- MnRuAl3 [I4mm]: DFT (r2SCAN) formation energy -0.50 eV per atom
- Ga2SiTe [I-42d, tetragonal]: HSE06+D3 formation energy -0.16 eV per atom
- TbRe4Ge2 [Cmmm]: DFT (r2SCAN) formation energy -0.33 eV per atom
- Rh3Bi2 [R-3m, rhombohedral]: DFT (r2SCAN) formation energy -0.07 eV per atom
- Na4CdP2 [Cc, monoclinic]: r2SCAN+rVV10 formation energy -0.44 eV per atom
- BaInO [Pmmm]: DFT (r2SCAN) formation energy -1.80 eV per atom
- scheelite-type sodium perrhenate: r2SCAN+rVV10 formation energy -2.00 eV per atom [measured: formation enthalpy -249.4 kcal/mol (298 K)]
- GaGe4As [P3m1]: DFT (r2SCAN) formation energy -0.12 eV per atom